Simulation summary

- Al4 Ba2 Mg1 Zn3 (P-4m2, No. 115), neutral native aluminum interstitial, calculated in a cell of 30 atoms: DFT-r2SCAN maximum host-atom displacement 3.198 Å
- Hg1 S2 Tl4 (P-1, No. 2): DFT-PBEsol (remark: doubtful: it relaxed to a cell whose proportions differ from the given one's by over 8%) volume per atom 31 Å^3/atom
- C15 NbCo₂ (Fd-3m, No. 227), substitutional arsenic on the cobalt site, on 1 of 16 sublattice sites: DFT-PBEsol substitutional energy -1.2 eV
- BaCuSb (P63/mmc), (11-20) surface, 9.1 Å film: N12-SX electron affinity χ 2.1 eV
- La2CoMnO6 (P21/c): DFT-PBEsol volume per atom 11 Å^3/atom
- (0 1 0) F1 La1 O3 Se1 surface (P-1, No. 2), 13.4 Å thick layer: r2SCAN+D3(BJ)-ATM electron affinity χ 1.2 eV
- Co4 Ni3 (P6₃/m, No. 176), neutral nickel-on-cobalt antisite defect (next to 7 Co and 5 Ni), 28-atom supercell, Ni-rich conditions: DFT-HSE06 (remark: doubtful: it includes the strain energy of another functional's geometry) energy of formation -0.9 eV
- Cl5 Cs2 Nb1 Se1 (I4mm, No. 107), substitutional sulfur on the selenium site, on 1 of 4 sublattice sites: DFT-HSE06 theoretical max. energy gap near EF 2.711 eV, theoretical ε(lowest unoccupied) − ε(highest occupied) 2.711 eV
- (1 0 0) As2 Ca1 Co1 Ru1 surface (I-4m2, No. 119), 5.9 Å thick layer: DFT-PBEsol density of electronic states g(E) within roughly 0.2 eV on either side of the Fermi level 0.647 states/eV per atom
- Cu1 Ga2 Te4 (P-42m, No. 111), substitutional bismuth on the tellurium site, on 1 of 16 sublattice sites: DFT-PBEsol substitutional energy 0.7 eV
- Au4 Pb1 Ti11 (I4₁/amd, No. 141), distant dopant pair: DFT-HSE06 density of electronic states g(E) within roughly 0.4 eV on either side of the Fermi level 0.659 states/eV per atom
- Al2 As5 Ga6 P3 (Pm, No. 6), neutral aluminum-on-phosphorus antisite defect (site 1 of 3), calculated in a cell of 32 atoms: DFT (LDA) (remark: doubtful) net spin magnetisation per cell 0.000 Bohr magnetons